## Bi2AlO5 in Pmc21
r²SCAN+rVV10 results
theoretical band gap: 1.42 eV

## YZrO2N in P63cm
HSE06 hybrid DFT results
theoretical band gap: 3.23 eV

## tetragonal Br₂CaF₈ in P4/mcc
HSE06 hybrid DFT results
theoretical band gap: 4.88 eV

## Ta2Ru3 in P2/m
r2SCAN meta-GGA results
theoretical band gap: 0.00 eV

## MgSb2S4 in Pnma
HSE06 hybrid DFT results
theoretical band gap: 1.93 eV

## monoclinic CO₄Tl₄ in Pc
r2SCAN meta-GGA results
theoretical band gap: 2.08 eV

## monoclinic BaGe₂Y in P2₁/c
r2SCAN meta-GGA results
theoretical band gap: 0.00 eV

## hexagonal GeMn₃Si₂Ti₃ in P-6
r2SCAN meta-GGA results
theoretical band gap: 0.00 eV

## hexagonal BaF₈O₂V₂ in P622
HSE06 hybrid DFT results
theoretical band gap: 5.57 eV

## Y2AgCuO4 in Amm2
r2SCAN meta-GGA results
theoretical band gap: 0.00 eV

## gamma-In2Se3 in P61
HSE06+D3 results
theoretical band gap: 1.97 eV
lab value: band gap = 1.81 eV (γ)

## monoclinic K₃Mg₃Mn₂P₈SbZn₇ in Cm
HSE06 hybrid DFT results
theoretical band gap: 1.45 eV

## orthorhombic CoSi₂Y in Cmcm
revTPSS results
theoretical band gap: 0.00 eV

## As4TeO13 in Imma
r2SCAN meta-GGA results
theoretical band gap: 1.42 eV

## triclinic Cu₂O₅Ru in P1
r2SCAN meta-GGA results
theoretical band gap: 0.00 eV

## tetragonal AlCu₂FeTe₄ in P-4m2
HSE06 hybrid DFT results
theoretical band gap: 1.02 eV